First-principles data

formula  symmetry  functional  remark  formation energy from the elements [eV per atom]
Al3GaN2As2  Cmm2  hybrid DFT (HSE06)  -  -0.53
CsMgInBr2Cl4  C2  DFT (PBEsol)  -  -1.59
Pd3Rh2  I4/mmm  SOGGA  -  0.09
GaIrNb  P-62m  DFT (r2SCAN)  -  -0.63
RuIrGe  P-62m  DFT (r2SCAN)  -  0.01
InB3As4  P-4m2  hybrid DFT (HSE06)  -  0.06
Ga3InP3As  P3m1  hybrid DFT (HSE06)  doubtful: it includes the strain energy of another functional's geometry  -0.42
ScHfRuNi  F-43m  DFT (LDA)  -  -0.59